First-principles data

Q: What does DFT-HSE06 give for H_{i}–P_{Si} in zincblende SiGe (an ordered alloy, charge +1, spin 1/2, about C3v symmetry, nucleus: Ge with 4 Si at 2.39 to 2.40 Å, 8.27 Å from the atom with the most spin, mean of 3 alike) (remark: this charge is never the stable one; the isotropic part lacks core polarization)?
A: The ⁷³Ge hyperfine principal value A_1 (ordered by increasing magnitude) is -5.44 MHz, the ⁷³Ge A-tensor principal component (second largest in magnitude) is -5.51 MHz and the ⁷³Ge A-tensor eigenvalue of largest magnitude is -6.25 MHz.